SiF₃-OSi(OH)₃ + F⁻ in water, first intermediate of Si-O bond cleavage (cluster model of SiO₂), 6 further explicit waters, etchant at 1 mol/L, associative path; at this point: adduct by B3LYP-D4/C-PCM → silicon–oxygen separation along the bond to the leaving group 1.638 Å
amorphous oxide with a metal composition of In:Ga:Zn = 2:3:1, Zn atom (bonded to 4 O; 2.70 Å from the defect) at an O vacancy (charge +2; the missing O was bonded to 2 Ga and 1 Zn; nearest metals Ga at 2.0 Å, Zn at 2.1 Å, Zn at 2.7 Å, Ga at 3.2 Å and Ga at 3.2 Å) by HSE06 on r²SCAN geometries (remark: such values missed their lab check; a learned potential made the glass; includes a lasting rearrangement of the glass) → C_Q(⁶⁷Zn) 30.0 MHz
single Ag adatom at an A step (with a square microfacet) of Hf(0001) by r²SCAN+rVV10 (remark: this method missed its lab check on barriers; the slab's magnetism may be an artefact) → diffusion barrier for hops on the terrace above the step 0.131 eV, step-edge diffusion barrier (hopping along the step's foot) 0.311 eV, step-edge crossing barrier for a downward hop, referenced to the adatom at the upper edge 0.564 eV, Ehrlich–Schwoebel barrier for hopping (step-descent saddle energy minus terrace saddle energy) 0.538 eV, interlayer diffusion barrier by the exchange (push-out) mechanism, from the upper step edge 1.127 eV, E_ES (exchange), descent saddle relative to terrace saddle 1.101 eV
amorphous oxide with a metal composition of In:Ga:Zn = 1:1:2, H atom (neighbours Zn at 1.77 Å (which has 3 O), In at 1.93 Å (4 O); nearest O at 2.65 and 2.70 Å) at an O vacancy holding one H (charge 0; as H on metal; the missing O was bonded to 2 In and 2 Zn; nearest metals In at 2.0 Å, Zn at 2.1 Å, In at 2.2 Å, Zn at 2.2 Å and Zn at 3.5 Å) by LAK on r²SCAN geometries (remark: a learned potential made the glass; this form is never the stable one in HSE06) → local s spin magnetization inside the PAW sphere 0.025 electrons
Mg_4 on clean MgO(100), minimum-energy piled-up or vertical arrangement by r²SCAN+rVV10 → min. d(Mg–Mg), intracluster 2.89 Å, distance to the nearest surface O atom 2.09 Å, net Hirshfeld spin moment of the cluster 0.0 Bohr magnetons, adhesion energy of the cluster to the support, without cluster relaxation energy (positive = attractive) 1.50 eV
amorphous Ti₄₇N₃₃O₂₀ with one Ti atom replaced by Zn, mean value over the sites sampled by RPBE on r²SCAN geometries (remark: not checked against measurements; a learned potential made the glass; some hops end in hardly any well; only 1 site gave a value; sites were chosen for an easy hop of the host's atom) → activation barrier for a jump into an adjacent vacant Ti site 0.17 eV, vacancy-assisted diffusion activation energy measured from the Ti self-diffusion value (difference of migration barriers, less the binding to the vacancy) -0.83 eV
Si on Hf's site near the interface of amorphous HfO2 on amorphous In3GaZn2O8, 2.5 Å into the amorphous HfO2 from interface 1, at a site bonded to 8 O by HISS (remark: one site in one model; involves a charge at which the stack's own anions bond to each other; not converged with the cell's size; the same calculation in HSE06 missed its lab check) → +4/+2 CTL referenced to the VBM of amorphous In₃GaZn₂O₈ 0.68 eV, +2/0 CTL referenced to the VBM of amorphous In₃GaZn₂O₈ 1.52 eV
pristine Ru(0001) slab, band of the antisymmetric deformation of CH3 bonded to O (2 modes per cell) at the reacting site before the step OMe* → O* + CH3* (earlier: OMe is adsorbed alone), lateral cell size 1.0 nm² by PBEsol (remark: not checked against measurements) → infrared band strength per cell for out-of-plane polarisation 0.0 km/mol